First-principles data

Crystal & Space group & experiment & Method & Result \\
\hline
SrLu2BeO5 & I4/mcm & - & DFT (r2SCAN) & density ρ 8.64 g/cm^3; decomposition energy (negative if stable) 26 meV/atom; E_coh 6.62 eV atom⁻¹ \\
NaBa2IrO6 & Fm-3m, No. 225 & - & DFT (r2SCAN) & density ρ 6.86 g/cm^3; decomposition energy (negative if stable) -73 meV/atom; E_coh 4.91 eV atom⁻¹; Fermi-level density of states 0.58 per eV per atom \\
NaLiIn & I-4 & - & DFT (r2SCAN) & density ρ 3.06 g/cm^3; E_coh 1.90 eV atom⁻¹; Fermi-level density of states 0.025 per eV per atom \\
Ta3Os3BeSi2 & P-62m, No. 189 & - & DFT (r2SCAN) & density ρ 15.32 g/cm^3; decomposition energy (negative if stable) 45 meV/atom; E_coh 7.37 eV atom⁻¹; Fermi-level density of states 0.38 per eV per atom \\
BaZn(CN)4 & P2/c & - & DFT (r2SCAN) & density ρ 2.54 g/cm^3; decomposition energy (negative if stable) 316 meV/atom; E_coh 5.46 eV atom⁻¹ \\
Li7TaO6 & R3, No. 146 & - & DFT (r2SCAN) & density ρ 4.22 g/cm^3; decomposition energy (negative if stable) 32 meV/atom; E_coh 4.95 eV atom⁻¹ \\
CaNiIr & P4_122, No. 91 & - & DFT (r2SCAN) & density ρ 9.85 g/cm^3; E_coh 5.04 eV atom⁻¹; Fermi-level density of states 0.47 per eV per atom \\
BaFe3Ge5 & P6/mmm, No. 191 & - & DFT (r2SCAN) & density ρ 6.17 g/cm^3; E_coh 4.12 eV atom⁻¹; Fermi-level density of states 0.353 per eV per atom \\
Re7B3 & P6_3mc, No. 186 & density = 18.63 g/cm³ (hexagonal, theoretical density) & DFT-PBE & density ρ 18.33 g/cm^3; decomposition energy (negative if stable) 12 meV/atom; E_coh 7.58 eV atom⁻¹; Fermi-level density of states 0.51 per eV per atom \\
BaMgSiO4 & P6_3, No. 173 & - & DFT (r2SCAN) & density ρ 3.98 g/cm^3; E_coh 5.98 eV atom⁻¹ \\
CsPaS3 & Pnma, No. 62 & - & r²SCAN+rVV10 & density ρ 4.92 g/cm^3; decomposition energy (negative if stable) 58 meV/atom; E_coh 5.16 eV atom⁻¹ \\
Cs4CrAgAs3 & P2_1/m, No. 11 & - & DFT (r2SCAN) & density ρ 4.49 g/cm^3; E_coh 2.44 eV atom⁻¹ \\
LaMn12B6 & R-3m, No. 166 & - & DFT (LDA) & density ρ 7.65 g/cm^3; Fermi-level density of states 1.11 per eV per atom \\
K2V4O9 & I-4, No. 82 & - & r²SCAN+U & density ρ 3.22 g/cm^3; decomposition energy (negative if stable) 108 meV/atom \\
TaCrGe & P-62m & - & DFT (r2SCAN) & density ρ 11.11 g/cm^3; decomposition energy (negative if stable) 12 meV/atom; E_coh 5.32 eV atom⁻¹; Fermi-level density of states 0.59 per eV per atom \\
Rb2NiF5 & P4/mmm & - & r²SCAN+U & density ρ 3.75 g/cm^3 \\